Simulation summary

| crystal | system | method | remark | result |
|---|---|---|---|---|
| COOH on Cp-precovered Rh(111) (1.3 Cp/nm²) | 1.57 nm² of surface per periodic cell | RPBE//rev-vdW-DF2 | the same calculation in rev-vdW-DF2 missed its lab check on clean surfaces | formation energy (against H2O(g), CH4(g) and H2(g)) 2.00 eV |
| CH3C(C)(O)O adsorbed on Ir(100) | - | rev-vdW-DF2 | this method missed its lab check | formation energy (against CH4(g), H2O(g) and H2(g)) 3.55 eV |
| a Ga vacancy near the interface of pseudomorphic Al0.25Ga0.75N on GaN(0001) | 1.0 Å into the Al0.25Ga0.75N from interface 2, the N face, (000-1), of GaN against Al0.25Ga0.75N, at a site bonded to 4 N, Fermi level at the VBM of GaN, against α-Ga | HSE06 | one site in one model; the defect moves or rebonds away from this site; a hybrid's energy for a metal is a doubtful reference; not checked against measurements | formation energy (charge +4) 5.56 eV; formation energy (charge +2) 6.60 eV |
| interstitial O in amorphous In-Ga-Zn oxide (In:Ga:Zn = 4:2:3) | at a site where it rests at charge 0 as a peroxide ion, with O bonded to In at 2.12 Å, In at 2.20 Å, In at 2.55 Å, and O bonded to Zn at 1.94 Å, In at 2.18 Å, Ga at 2.23 Å, Fermi level at the conduction band minimum, against ½O2 | HSE06 (relaxed in HSE06) | a learned potential made the glass; not checked against measurements, and a related check on crystals missed; one site in one model; includes a lasting rearrangement of the glass | formation energy (charge -1) 0.31 eV |
| Al(N(CH3)2)2 adsorbed on Al/Rh-terminated RhAl(110) precovered with 11.9 Al per nm² | 1.01 nm² of surface per periodic cell | RPBE//rev-vdW-DF2 | the same calculation in rev-vdW-DF2 missed its lab check on clean surfaces | formation energy (against Al(s), CH4(g), NH3(g) and H2(g)) 3.12 eV; change in adsorption energy from the clean surface (positive if weaker) 0.00 eV |
| CH3CH2CH2 adspecies on the Si termination of Mo5Si3(110) | - | RPBE//rev-vdW-DF2 | the same calculation in rev-vdW-DF2 missed its lab check | formation energy (against CH4(g) and H2(g)) 2.33 eV |
| self-trapped holes (a peroxide at charge +2) in amorphous In-Zn oxide (In:Zn = 5:1) | mean across valence-band-edge sites, εF at the CBM, defect-free film as reference | DD-PBE0 | a learned potential made the glass; not checked against measurements, and a related check on crystals missed | formation energy (charge +2) 2.40 eV |
| an interstitial O2 molecule in amorphous In-Zn oxide (In:Zn = 1:2) | mean over sites beside voids, Fermi level at the conduction band minimum, against O2 gas | HSE06 | a learned potential made the glass; not checked against measurements, and a related check on crystals missed; without dispersion | formation energy (charge 0) 1.53 eV |
| SiBrCH3 on a tetragonal MoSi2(110) surface terminated by both Mo and Si atoms | - | RPBE//rev-vdW-DF2 | the same calculation in rev-vdW-DF2 missed its lab check; some starts fell apart, so it may be short-lived | formation energy (against CH4(g), SiH4(g), HBr(g) and H2(g)) -0.62 eV |
| SiI on Si-terminated NiSi2(111) with 15.6 preadsorbed Si atoms per nm² | 1.15 nm² of surface per periodic cell | r²SCAN+rVV10//rev-vdW-DF2 | the same calculation in rev-vdW-DF2 missed its lab check on clean surfaces; the surface itself rearranges | formation energy (against SiH4(g), HI(g) and H2(g)) -0.41 eV; change in adsorption energy from the clean surface (positive if weaker) 0.63 eV |
| EtCp adsorbed on Al/Ru-terminated RuAl(110) | - | RPBE//rev-vdW-DF2 | the same calculation in rev-vdW-DF2 missed its lab check | formation energy (against CH4(g) and H2(g)) 7.65 eV |
| Mo(PF3)5 adsorbed on O-precovered Mo(110) with 6.8 O atoms per nm² | 1.75 nm² of surface per periodic cell | optB88-vdW//rev-vdW-DF2 | the same calculation in rev-vdW-DF2 missed its lab check on clean surfaces; a bond is so stretched that an adsorbate may be little more than its pieces | formation energy (against Mo(s), HF(g), PH3(g) and H2(g)) -10.87 eV |